First-principles data

| formula | space group | method | result |
|---|---|---|---|
| orthorhombic Ga3PTe3 | C2221, no. 20 | r²SCAN with spin-orbit coupling | E_g (r2SCAN+SOC) 0.16 eV |
| cubic Be2OsSi | F-43m, no. 216 | a sum over the Fermi surface (r²SCAN on HSE06's structure, without spin-orbit coupling) | ρλ along the worst axis 8.0 10⁻¹⁶ Ω m²; current spin polarization P (majority minus minority) 0.0 % |